DFT results

crystal; space group; theory; result; measured
monoclinic K2Cu2ThSe4; C2/m, No. 12; r2SCAN+rVV10; computed least direct gap with spin-orbit coupling 0.99 eV; -
monoclinic Li2Sr2UTe5; C2/m, No. 12; r2SCAN+rVV10; "electrons per atom (filled shells, U 6d) 2.4; electrons per atom (filled shells, U 5f) 3.0; band centre from the valence band top (filled shells, U 5f) -0.78 eV; electrons per atom (filled shells, Te 5s) 1.8; band centre from the valence band top (filled shells, Te 5s) -10.51 eV; electrons per atom (filled shells, Te 5p) 4.9"; -
hexagonal HfAu2Zn; P63/mmc, No. 194; DFT-r2SCAN; "interband ε2 (0.5 eV) 15; interband ε2 (0.75 eV) 36; interband ε2 (1 eV) 31; interband ε2 (1.25 eV) 23; interband ε2 (1.5 eV) 15; interband ε2 (2 eV) 14"; -
tetragonal NiPdP; P4/nmm, No. 129; DFT-r2SCAN; "electrons per atom (filled shells, Ni 3d) 8.8; band centre from the Fermi level (filled shells, Ni 3d) -2.94 eV; electrons per atom (filled shells, Pd 4d) 9.1; band centre from the Fermi level (filled shells, Pd 4d) -3.79 eV; electrons per atom (filled shells, P 3p) 3.7; band centre from the Fermi level (filled shells, P 3p) -5.77 eV"; -
RbNaNbCl6; P-31c; r2SCAN+rVV10; "field gradient Vzz (Cl) 8.74 ×10²¹ V/m²; field gradient's asymmetry (Cl) 0.49; quadrupole coupling size (Cl) 17.3 MHz; highest NQR line (Cl) 8.96 MHz"; -
orthorhombic Se; P212121, No. 19; r2SCAN+rVV10; "energy above hull 66 meV/atom; cohesive energy 2.64 eV/atom; density 4.13 g/cm³"; "Se (P3121): cohesive energy 227 kJ/mol (atomisation energy); Se (hexagonal-rhombohedral (grey, metallic), P3121): density 4.82 g/cm³"
orthorhombic La2PdSi; Amm2, No. 38; DFT-r2SCAN; "plasma frequency 1.70 eV; rms Fermi velocity 2.36 ×10⁵ m/s; resistivity times mean free path 45.1 ×10⁻¹⁶ Ω m²; lowest plasma frequency 1.22 eV; highest plasma frequency 2.13 eV; resistivity times mean free path along best axis 32.3 ×10⁻¹⁶ Ω m²"; -
rhombohedral Rh3Pb2Se2; R-3m, No. 166; DFT-r2SCAN; "wavelength (dip in reflectance) 560 nm; reflectance (dip in reflectance) 44 %"; -
cubic RbK4Pu3O12; Im-3m, No. 229; DFT-r2SCAN; "effective density of valence states at 300 K 2e+20 per cm³; distance to the next valence band of its spin 0.01 eV; distance to the valence top of the other spin 0.90 eV"; -
tetragonal PrNdS2F2; P4mm, No. 99; DFT-r2SCAN; "nearest neighbours (Nd–F) 2.53 Å; nearest neighbours (Pr–F) 2.55 Å; nearest neighbours (Nd–S) 2.91 Å"; -
orthorhombic W3Mo3B4; Amm2, No. 38; DFT-r2SCAN; "elastic constant (C11) 543 GPa; elastic constant (C12) 219 GPa; elastic constant (C13) 222 GPa; elastic constant (C22) 557 GPa; elastic constant (C23) 230 GPa; elastic constant (C33) 549 GPa"; -
monoclinic Fe4B6O12S; Cm, No. 8; DFT-HSE06; computed band gap 3.55 eV; -
trigonal YFe3(BO3)4; P3121, No. 152; r2SCAN+U; volume 9.9 Å³/atom; -
Co2Pd2Pt5; P-1; DFT-r2SCAN; "elastic constant (C24) -0.9 GPa; elastic constant (C25) 28.2 GPa; elastic constant (C26) 1.6 GPa; elastic constant (C34) 0.1 GPa; elastic constant (C35) -12.4 GPa; elastic constant (C36) -1.5 GPa"; -
orthorhombic Sr3Pd2Au; Cmmm, No. 65; DFT-r2SCAN; formation energy -0.63 eV/atom; -
orthorhombic Fe7Al3H2; Cmmm, No. 65; DFT-r2SCAN; states at the Fermi level 0.46 per eV per atom; -